Calculated properties

C₃H₂₀N₄Se₁₀ in Fmm2; rVV10; average electron effective mass: 0.99 m_0
Mn₅Si₂Al in I4/mmm; HSE03 (remark: doubtful: it relaxed to a cell whose proportions differ from the given one's by over 8%); net magnetization: 2.4 μ_B/atom
ordered Al₀.₂₅Ga₀.₇₅P in P3m1; DFT (PBEsol); formation energy: -0.4 eV/atom
Li₂AuSb in F4̄3m, +1.5% uniaxial deformation along [110], cell otherwise fixed; DFT (PBEsol); near-Fermi-level density of states (DOS, window half-width ≈ 0.2 eV): 0.087 states/eV per atom; E_strain: 1.148 meV per atom; uniaxial normal stress (compression negative): 1.638 GPa